First-principles data

ZrTi3Mo4Ge4 [Pm] | PBEsol | formation energy -0.5 eV/atom
Sb$_6$SeTe$_3$ [Pm, monoclinic] | PBEsol | formation energy -0.1 eV/atom
BIn$_2$Sb$_3$ [I-4m2, tetragonal] | SevenNet-l3i5 (machine-learned potential) | formation energy 0.2 eV/atom
CaGaIr$_2$Y [C2, monoclinic], neutral vacancy on the iridium sublattice, 35-atom cell, from the pure elements | r²SCAN | formation energy 1.8 eV
HfN$_4$Ti$_2$ [Cmcm, orthorhombic], neutral vacancy on the titanium sublattice, 42-atom cell | PBEsol | density of states within about 0.4 eV of the Fermi level 0.234 states/eV per atom
BiFeO$_4$ [Cmmm, orthorhombic], neutral vacancy on the iron sublattice, 24-atom cell, from the pure elements | r²SCAN (remark: doubtful) | formation energy 7.1 eV
Ba$_3$Mn$_2$O$_9$W [P-3m1, trigonal], platinum at the manganese position, 1 in 4 | TASK | net spin moment of the cell 13 μB | largest spin moment on one atom 4.397 μB
Pd8In2Bi [Cmmm], Sn substituting for In, 1 in 6 | PBEsol | substitution energy -0.4 eV